Computed values

amorphous Hf46Ta27Nb16Zr11 oxide / DFT (r2SCAN) (remark: a learned potential made the glass) / static dielectric constant ε0: 19.0
amorphous 88TiO2-12MgO (mol%) / DFT (r2SCAN) (remark: a learned potential made the glass) / static dielectric constant ε0: 28.9